Calculated properties

Crystal, Space group, System, Method, Remark, D(E) averaged from about 0.4 eV below to about 0.4 eV above EF [states/eV per atom]
WB, C2/c, "neutral native B interstitial (Bᵢ), cell size N_atoms = 32", DFT-PBE, -, 0.304
ZrSnSe₄, -, isolated sheet, DFT-PBE, -, 0.236
Ag, Fm-3m, "Pd substituting for Ag, 3.7% Pd", DFT-PBE, doubtful, 0.340
CsW₂O₆, Fd3̄m, -, DFT-PBE, -, 0.500
Ti₂HfCN₂, Immm, "Bi on the Ti site (Bi(Ti)), -0.8% biaxial strain in the (100) plane (indexed on the ordered cell), 25% Bi doping", DFT-PBE, -, 0.329
TaNb₅N₆, R32, -, DFT-PBE, -, 0.116
Sn₅Ge₁₁, Pmm2, -, DFT-r2SCAN, doubtful, 0.043
Ge5C3, Pmm2, "P substituting for C (site 2 of 2), 16.7% P", DFT-PBE, -, 0.169